Calculated properties

TiNb5Ir2(1 0 0) [P-4m2] (Nb2Ir-terminated, with Nb beneath and, on the other side, Nb-terminated, with TiNbIr beneath) was studied in r2SCAN, where its mean surface energy equals 2.72 J/m² and its mean tensile surface stress averaged over directions equals 3.3 N/m.

Within r2SCAN with HSE06 band edges, Ho at the Ca position in paralstonite Ba0.5Ca0.5CO3 (in the growth regime where the defect forms most readily) is found to have a formation energy with Fermi level in mid gap of 0.36 eV.

Within r2SCAN, YCuS2(0 0 1) [P212121] (S-terminated, with YCu beneath, from the bulk band edges) is found to have an ionization energy of 5.7 eV.

Hg/W site exchange in HgWO4 (mercury tungstate) [C2/c] (charge: 0) was studied in r2SCAN (remark: ends as another defect, in which an exchanged atom lies far from the site that it was given), where its energy to exchange two nearby atoms equals 3.28 eV.

Within r2SCAN, PdAuF5(0 1 0) [P-1] (terminated by half a layer of Au, with F beneath) is found to have an outer atoms move out from slab middle (Au) of -0.63 Å.

A neutral missing O atom in orthorhombic cordierite Mg2Al4Si5O18 (8l site at (0.08, 0.66, 0), under O-rich conditions) was studied in r2SCAN, where its unrelaxed formation energy equals 6.84 eV and its change of net moment equals 0.0 μB.

La at the Hf position complexed with S at the O position in monoclinic hafnium oxide was studied in r2SCAN (remark: La_Hf–S_O(+5) may not be converged; the host may rearrange around La_Hf–S_O(+3); the host may rearrange around La_Hf–S_O(+5); a level of La_Hf–S_O may be missing), where its transition level above valence band (+5/+3) equals 0.38 eV.

Within r2SCAN+rVV10 with HSE06 band edges, a H interstitial in GeSiSe3 [C2/m] (in the growth regime where the defect forms most readily) is found to have a formation energy with Fermi level at valence band top (charge +1) of 0.67 eV, a formation energy with Fermi level at valence band top (charge 0) of 1.83 eV and a formation energy with Fermi level at valence band top (charge -1) of 2.42 eV.